DFT results

| formula | case | theory | remark | result |
|---|---|---|---|---|
| α-gallium nitride | Rh substitutional on Ga, μ<sub>tot</sub>(q = +2) = 0 μB, μ<sub>tot</sub>(q = +1) = 1 μB | HSE | such values missed their lab check | free-to-bound emission linewidth at 0 K (electron capture in charge state +2) 0.44 eV |
| c-silicon | pair made of an O interstitial and a monovacancy, μ<sub>tot</sub>(q = 0) = 0 μB, μ<sub>tot</sub>(q = -1) = 1 μB | HSE | such values missed their lab check | FWHM at 0 K of the luminescence from hole capture by a centre of charge -1 0.10 eV |